Calculated properties

| Formula | Space group | System | Method | Result |
|---|---|---|---|---|
| Bi1 Ge1 Sb1 Te4 | - | two-dimensional (2D) nanosheet | HSE06 | lattice constant a 4.254 Å; lattice constant b 7.376 Å; mean distance to the nearest neighbour 2.929 Å; height between the outermost atoms 11.24 Å; shortest distance from Bi to its first shell of neighbours 3.077 Å; longest distance from Bi to its first shell of neighbours 3.179 Å |
| Cd1 La2 Si2 | C2/m | - | PBEsol | lattice constant a 11.22 Å; lattice constant b 4.478 Å; lattice constant c 10.97 Å; density 6.171 g/cm³; mean distance to the nearest neighbour 2.728 Å; β of the conventional cell 119.3 ° |